Calculations on Al₄P₂NSb in Pmm2 with PBE yield an atomic volume of 19.3 Å³ per atom.